Computed values

CoO2 (space group C2/m); r²SCAN+U+rVV10; distance between the nearest cobalt and oxygen atoms 1.86 angstrom
rock-salt CdSe; r²SCAN; distance between the nearest cadmium and selenium atoms 2.84 angstrom
CaCuP₂O₇ (space group P2₁/c, monoclinic); r²SCAN; distance between the nearest phosphorus and oxygen atoms 1.50 angstrom; distance between the nearest copper and oxygen atoms 1.92 angstrom; distance between the nearest calcium and oxygen atoms 2.39 angstrom
stannite Cu₂CdSiTe₄; r²SCAN+rVV10; distance between the nearest silicon and tellurium atoms 2.55 angstrom; distance between the nearest copper and tellurium atoms 2.56 angstrom; distance between the nearest cadmium and tellurium atoms 2.83 angstrom
Hg3Bi4Sb2 (space group P-1); r²SCAN+rVV10; shortest Sb–Sb bond length 2.91 angstrom; distance between the nearest bismuth and antimony atoms 2.97 angstrom; distance between the nearest mercury and bismuth atoms 3.02 angstrom; distance between the nearest mercury and antimony atoms 3.11 angstrom
SrGd₂O₄ (space group Pnma, orthorhombic); r²SCAN; distance between the nearest gadolinium and oxygen atoms 2.24 angstrom; distance between the nearest strontium and oxygen atoms 2.63 angstrom
ZnMn₃O₇ (space group R-3, rhombohedral); r²SCAN+U; distance between the nearest manganese and oxygen atoms 1.85 angstrom; distance between the nearest zinc and oxygen atoms 1.95 angstrom
Ga₂Al₄O₉ (space group P-3c1, trigonal); r²SCAN; distance between the nearest aluminum and oxygen atoms 1.86 angstrom; distance between the nearest gallium and oxygen atoms 1.92 angstrom
RbLaO₂ (space group R-3m, rhombohedral); r²SCAN; distance between the nearest lanthanum and oxygen atoms 2.47 angstrom; distance between the nearest rubidium and oxygen atoms 2.99 angstrom
CaSb₂O₄ (space group C2/m, monoclinic); r²SCAN+rVV10; distance between the nearest antimony and oxygen atoms 1.91 angstrom; distance between the nearest calcium and oxygen atoms 2.30 angstrom
AsP (space group C2/m, monoclinic); r²SCAN+rVV10; shortest P–P bond length 2.22 angstrom; distance between the nearest arsenic and phosphorus atoms 2.35 angstrom
TlAg₂RhCl₈ (space group P2/m, monoclinic); r²SCAN+rVV10; distance between the nearest rhodium and chlorine atoms 2.35 angstrom; distance between the nearest thallium and chlorine atoms 2.56 angstrom; distance between the nearest silver and chlorine atoms 2.61 angstrom
HfTe (space group P-6m2); r²SCAN; distance between the nearest hafnium and tellurium atoms 2.90 angstrom
W17O47 (space group P2/m); r²SCAN; distance between the nearest tungsten and oxygen atoms 1.79 angstrom
GaAl₂P₃ (space group Cc, monoclinic); r²SCAN; distance between the nearest aluminum and phosphorus atoms 2.37 angstrom; distance between the nearest gallium and phosphorus atoms 2.37 angstrom
YbCu (space group Pnma, orthorhombic); r²SCAN; shortest Cu–Cu bond length 2.50 angstrom; distance between the nearest ytterbium and copper atoms 2.93 angstrom
Hf₅NbC₆ (space group C2/m, monoclinic); r²SCAN; distance between the nearest niobium and carbon atoms 2.28 angstrom; distance between the nearest hafnium and carbon atoms 2.30 angstrom
RbTmZnBr₆ (space group P312, trigonal); r²SCAN+rVV10; distance between the nearest zinc and bromine atoms 2.63 angstrom; distance between the nearest thulium and bromine atoms 2.75 angstrom; distance between the nearest rubidium and bromine atoms 3.37 angstrom
BeSiAsP (space group Cc, monoclinic); r²SCAN; distance between the nearest beryllium and phosphorus atoms 2.18 angstrom; distance between the nearest beryllium and arsenic atoms 2.25 angstrom; distance between the nearest silicon and phosphorus atoms 2.26 angstrom
Sr₆IrAu (space group C2/m, monoclinic); r²SCAN+rVV10; distance between the nearest strontium and iridium atoms 2.91 angstrom; distance between the nearest strontium and gold atoms 3.10 angstrom
Ba₅Ta₄O₁₅ (space group P-3m1, trigonal); r²SCAN; distance between the nearest tantalum and oxygen atoms 1.85 angstrom; distance between the nearest barium and oxygen atoms 2.68 angstrom
Ag2GeO3 (space group P212121); r²SCAN; distance between the nearest germanium and oxygen atoms 1.73 angstrom; distance between the nearest silver and oxygen atoms 2.14 angstrom
Ca3BiO6 (space group R-3); r²SCAN; distance between the nearest bismuth and oxygen atoms 2.10 angstrom; distance between the nearest calcium and oxygen atoms 2.30 angstrom
Ba₃SiO₅ (space group I4/mcm, tetragonal); r²SCAN; distance between the nearest silicon and oxygen atoms 1.64 angstrom; distance between the nearest barium and oxygen atoms 2.67 angstrom
GeS₂ (space group I-42d, tetragonal); r²SCAN; distance between the nearest germanium and sulfur atoms 2.23 angstrom
Ba₂Ag (space group Pnma, orthorhombic); r²SCAN+rVV10; shortest Ag–Ag bond length 2.92 angstrom; distance between the nearest barium and silver atoms 3.43 angstrom
KTlCdTe₂ (space group C2/m, monoclinic); r²SCAN+rVV10; distance between the nearest cadmium and tellurium atoms 2.86 angstrom; distance between the nearest thallium and tellurium atoms 3.21 angstrom; distance between the nearest potassium and tellurium atoms 3.48 angstrom
BaIrGa (space group P4/nmm, tetragonal); r²SCAN+rVV10; distance between the nearest iridium and gallium atoms 2.52 angstrom; distance between the nearest barium and iridium atoms 3.29 angstrom
ZnInGaO₄ (space group R3m, rhombohedral); r²SCAN; distance between the nearest gallium and oxygen atoms 1.91 angstrom; distance between the nearest zinc and oxygen atoms 1.97 angstrom; distance between the nearest indium and oxygen atoms 2.19 angstrom
Nb₃TeI₃Cl₄ (space group P3m1, trigonal); r²SCAN+rVV10; distance between the nearest niobium and chlorine atoms 2.44 angstrom; distance between the nearest niobium and tellurium atoms 2.69 angstrom; distance between the nearest niobium and iodine atoms 2.86 angstrom
Ba2NiO4 (space group I4/mmm); r²SCAN; distance between the nearest nickel and oxygen atoms 1.89 angstrom; distance between the nearest barium and oxygen atoms 2.70 angstrom
Ca2SeCl2 (space group R-3m); r²SCAN+rVV10; distance between the nearest calcium and chlorine atoms 2.75 angstrom; distance between the nearest calcium and selenium atoms 2.95 angstrom